First-principles data

chromatite (calcium chromate(VI)) by GGA-PBE -> calculated direct gap Eg,dir 2.291 eV
W₂NbVO₈ [Cmm2, orthorhombic] by AM05 -> net spin moment 0.0 Bohr magnetons per atom
Al₃NPAs [P3m1, trigonal], (112̄0) slab, t_film = 7.3 Å by GGA-PBEsol -> calculated direct gap Eg,dir 1.251 eV
hcp Ni [P63/mmc] by GGA-PBE -> near-Fermi-level density of states (DOS, window half-width ≈ 0.2 eV) 2.075 states/eV per atom, average vF 2.069 10⁵ m/s, spin polarisation near the Fermi level -83.81 %, largest on-site spin moment 0.653 μ_B [measured: Ni (fcc, Fm-3m): ordered moment 0.6 μB (for Ni, 0 K, neutron diffraction)]